First-principles data

Calculations on V substituting for Ti in K2TiO3 [Cmcm] (1 in 6) with r2SCAN+D3(BJ)-ATM (remark: doubtful: it includes the strain energy of another functional's geometry) yield a substitutional energy of 1.9 eV.
Calculations on a (100) slab of Ba1 P2 Rh1 Ti1 [I-4m2, No. 119] (7.9 Å slab) with PBEsol yield a density of states within about 0.2 eV of the Fermi energy of 0.703 states/eV per atom.
With r2SCAN+SOC, we obtain for Al1 Au2 Hf1 [P63/mmc, No. 194] a density of states within about 0.2 eV of the Fermi energy of 0.452 states/eV per atom.
Calculations on substitutional Sb on the S site (6-fold site) in Pb1 S2 Sn1 [R3m, No. 160] (1 out of 14) with HSE06 (remark: doubtful: it includes the strain energy of another functional's geometry) yield a substitutional energy of 1.5 eV.
Calculations on substitutional Se on the Te site in Au3 Na1 Te4 Ti1 [P-43m, No. 215] (doped with 6.25% selenium) with HSE06 yield an a-axis length of 6.478 Å, a mean distance between the dopant and its 5 nearest neighbours of 2.656 Å and a change in cell volume per atom of -1.041 %.
Calculations on Ba2 Li2 S5 Zr1 [C2/m, No. 12] with rVV10 (remark: doubtful: it includes the strain energy of another functional's geometry) yield an enthalpy of formation of -1.9 eV atom⁻¹.
Calculations on a (10-10)-oriented film of Co5 Fe6 Ni1 (slab thickness ca. 10 Å, Miller indices {211} in the underlying cubic lattice, Mo substitution at the outermost Fe positions) with PBEsol (remark: doubtful: the cells may differ in a second way, such as a distortion that only some of them made, so their differences needn't come from the stated change) yield a density of states within about 0.2 eV of the Fermi energy of 0.967 states/eV per atom and an electron spin polarization in an energy window around EF of -35.16 %.
With r2SCAN+rVV10, we obtain for a (101) slab of Ir1 Pt1 Sn4 [P4/mmm, No. 123] (11.1 Å slab) a density of states within about 0.2 eV of the Fermi energy of 0.247 states/eV per atom.
Calculations on Ag1 Cu3 S2 Se4 Si2 [P1, No. 1] with HSE06 yield an average bond length from Ag to its 4 closest atoms of 2.621 Å.
Calculations on a neutral Al vacancy (next to 9 Al and 3 Ti) in Al3 Ti1 [R-3m, No. 166] (Ti-rich limit, 36-atom supercell) with PBEsol yield a formation enthalpy of 1.7 eV.
With r2SCAN+SOC, we obtain for ScZnIn [P31m] a density of states within about 0.4 eV of the Fermi energy of 0.587 states/eV per atom.
Calculations on a (100) slab of In2 Sc1 Y2 [P4/mbm, No. 127] (7.8 Å slab) with r2SCAN+D3(BJ) yield a surface formation energy of 1.6 J/m^2.
With PET-OMat-S (machine-learned potential), we obtain for a (10-10) slab of C2 Hf2 N1 Zr1 [P-3m1, No. 164] (5.6 Å slab) a surface formation energy of 3.4 J/m^2.
Calculations on Ag2SnTiS4 [Pmn21] with PET-OMat-S (machine-learned potential) yield a lowest zone-center optical phonon frequency (negative if imaginary) of 27.79 cm⁻¹.
Calculations on a (100) slab of Cl5 Cs2 Tl1 [I4mm, No. 107] (7.7 Å slab) with HISS+SOC yield a calculated bandgap energy of 4.3 eV.
Calculations on a neutral S vacancy (next to 6 Sr) in Ra1 S3 Sr2 [P-3m1, No. 164] (calculated in a cell of 24 atoms) with HSE06 yield a calculated largest energy gap near the Fermi level of 2.504 eV, a calculated energy of the lowest unoccupied state relative to the highest occupied state of 0.445 eV, a net μ_spin per cell of 0.000 Bohr magnetons and a largest on-site spin moment of 0.000 Bohr magnetons.